Calculated properties

At the r²SCAN+rVV10 level, TlAgScCl₆ [C2, #5] shows a volume per atom of 28 Å³/atom.
According to r2SCAN, Ti₂Nb₄Al₃C₃ [C2/c, #15] has a formation energy per atom of -0.7 eV/atom.
At the r²SCAN+U+rVV10 level, MnAuBr₆ [C2/m, #12] shows an average net Bader charge per Mn atom of 1.42 e, an average net Bader charge per Au atom of 0.53 e and an average net Bader charge per Br atom of -0.32 e.
At the r²SCAN+U level, Rb₂UI₄Cl₂ [C2/m, #12] shows a μ_0M_s of 0.063 T.
According to r²SCAN+rVV10, Y₅Ir₂Te₂ [Cmce, #64] has a volume per atom of 26 Å³/atom.
According to r2SCAN, UCuSn [P6₃/mmc, #194] (remark: metallic, and in good metals electrons carry most of the heat) has a Pugh's ratio B/G of 1.76, a P-wave velocity VP of 3.63 km s⁻¹, a transverse speed of sound of 2.06 km s⁻¹, an average acoustic velocity of 2.29 km s⁻¹, a Debye characteristic temperature of 241 K and a κ_min of 0.54 W/m-K.
At the r2SCAN level, Sc₄AsTe₂S [P2/m, #10] shows a Bader volume averaged over Sc sites of 11.7 Å3, a Bader volume averaged over As sites of 30.5 Å3, a Bader volume averaged over Te sites of 36.4 Å3 and a Bader volume averaged over S sites of 26.7 Å3.
According to r2SCAN, MgCu₅ [P-62m, #189] has an unscreened Drude plasma energy of 8.12 eV, a smallest principal Drude plasma energy ħω_p of 7.65 eV, a lowest-energy plasmon of 10.65 eV, a −Re(ε)/Im(ε) at a wavelength of 633 nm of 2.0, a fraction of incident sunlight absorbed by an opaque specimen of 20 % and a visible transmittance T_vis at a film thickness of 10 nm of 37 %.
At the r²SCAN+SOC level, C₁₆H₁₄Br₂S₂ [P1, #1] shows a VB spin splitting of 1 meV and a spin-orbit-induced spin splitting in the conduction band of 0.00 meV.
According to r²SCAN+U, MgTi8O16 [P1] has a total magnetic moment per atom of 0.1 Bohr magnetons per atom.
According to r2SCAN, Ba2Pt3AuSn4 [P-4m2] has a nearest-neighbour bond length d(Pt–Sn) of 2.70 angstrom, a nearest-neighbour bond length d(Au–Sn) of 2.75 angstrom and a nearest-neighbour bond length d(Ba–Pt) of 3.56 angstrom.
According to r²SCAN+rVV10, Hg₃Tl₆Se₂S [C2/m, #12] has a DOS at the Fermi level of 0.044 per eV per atom.